At the r²SCAN level, TaNbMo2B4 (space group Amm2) shows a ρ × λ (worst axis) of 12.0 ×10⁻¹⁶ Ω m².
At the r²SCAN level, ZrRhCu2 (space group I-4m2) shows a ρ × λ (worst axis) of 14.0 ×10⁻¹⁶ Ω m².
At the r²SCAN level, YNi3Be2 (space group P6/mmm) shows a ρ × λ (worst axis) of 16.6 ×10⁻¹⁶ Ω m².
According to r²SCAN, Sr2Au2Ge3 (space group Cmcm) has a ρ × λ (worst axis) of 46.3 ×10⁻¹⁶ Ω m².
According to r²SCAN, Sc3RuPd2 (space group P4/mmm) has a ρ × λ (worst axis) of 15.0 ×10⁻¹⁶ Ω m².
According to r²SCAN, Ca2Ni3RhAs4 (space group P-4m2) has a ρ × λ (worst axis) of 32.6 ×10⁻¹⁶ Ω m².
According to r²SCAN, Sr3Au2Ga9 (space group Immm) has a ρ × λ (worst axis) of 25.1 ×10⁻¹⁶ Ω m².
At the r²SCAN level, AgAu4Zn15 (space group P4/mmm) shows a ρ × λ (worst axis) of 10.9 ×10⁻¹⁶ Ω m².
According to r2SCAN+rVV10, CaIn2SnBi2 (space group Pmc21) has a ρ × λ (worst axis) of 42.2 ×10⁻¹⁶ Ω m².
At the r²SCAN level, VFeP (space group P21/m) shows a ρ × λ (worst axis) of 132 ×10⁻¹⁶ Ω m².
According to r²SCAN, ScPtAl (space group Pnma) has a ρ × λ (worst axis) of 29.3 ×10⁻¹⁶ Ω m².
At the r²SCAN level, SrMg11 (space group I41/amd) shows a ρ × λ (worst axis) of 32.2 ×10⁻¹⁶ Ω m².
At the r²SCAN level, Pd2PtAl2 (space group Cmc21) shows a ρ × λ (worst axis) of 18.5 ×10⁻¹⁶ Ω m².
According to r²SCAN, V4Mo3Ru (space group P4/mmm) has a ρ × λ (worst axis) of 10.2 ×10⁻¹⁶ Ω m².
According to r²SCAN, Y2RhGa (space group P21/m) has a ρ × λ (worst axis) of 24.8 ×10⁻¹⁶ Ω m².
At the r²SCAN level, La5Ni2Al (space group I4/mcm) shows a ρ × λ (worst axis) of 30.8 ×10⁻¹⁶ Ω m² and a spin polarization of the current of 0.0 %.
According to r²SCAN, Mo12NiAl3 (space group Pmmm) has a ρ × λ (worst axis) of 40.6 ×10⁻¹⁶ Ω m².
According to r²SCAN, MoFe14Al (space group Cmmm) has a ρ × λ (worst axis) of 26.1 ×10⁻¹⁶ Ω m² and a spin polarization of the current of 34 %.
According to r²SCAN, Hf4Ni3Al16 (space group P4/mmm) has a ρ × λ (worst axis) of 24.2 ×10⁻¹⁶ Ω m².
At the r²SCAN level, Nb5Ru6Sb (space group Immm) shows a ρ × λ (worst axis) of 39.4 ×10⁻¹⁶ Ω m².
According to r²SCAN, FeNi6As (space group P4/mmm) has a ρ × λ (worst axis) of 13.1 ×10⁻¹⁶ Ω m² and a spin polarization of the current of 74 %.
At the r2SCAN+U level, NiCmO3 (space group Pnma) shows a ρ × λ (worst axis) of 44.3 ×10⁻¹⁶ Ω m² and a spin polarization of the current of 100 %.
According to r²SCAN, Rb3Li2HgF8 (space group P-3m1) has a ρ × λ (worst axis) of 250 ×10⁻¹⁶ Ω m² and a spin polarization of the current of -100 %.
According to r²SCAN, LaCuSi (space group P63/mmc) has a ρ × λ (worst axis) of 86.9 ×10⁻¹⁶ Ω m².
According to r²SCAN, Ta4Mn3Fe (space group Pmmm) has a ρ × λ (worst axis) of 20.5 ×10⁻¹⁶ Ω m² and a spin polarization of the current of -11 %.
At the r²SCAN level, Cu2AuInS4 (space group I-42m) shows a ρ × λ (worst axis) of 18.8 ×10⁻¹⁶ Ω m².
At the r²SCAN level, Ag4InGa3 (space group Imm2) shows a ρ × λ (worst axis) of 15.8 ×10⁻¹⁶ Ω m².
At the r²SCAN level, TmNi2P2 (space group I4/mmm) shows a ρ × λ (worst axis) of 17.9 ×10⁻¹⁶ Ω m².
According to r²SCAN, Ta2NbRh3 (space group P4/mmm) has a ρ × λ (worst axis) of 7.61 ×10⁻¹⁶ Ω m².
At the r²SCAN level, ErZnSn2 (space group P4/nmm) shows a ρ × λ (worst axis) of 22.3 ×10⁻¹⁶ Ω m².
According to r²SCAN, Y3Mg3Ni2 (space group C2/m) has a ρ × λ (worst axis) of 23.8 ×10⁻¹⁶ Ω m².
At the r²SCAN level, Hf5Zr5Sb6 (space group Amm2) shows a ρ × λ (worst axis) of 32.7 ×10⁻¹⁶ Ω m² and a spin polarization of the current of -17 %.